DFT results

Nb3W [#166]
functional: HISS
DOS near E_F (about ±0.2 eV): 0.907 states/eV per atom
average Fermi velocity: 6.812 10⁵ m/s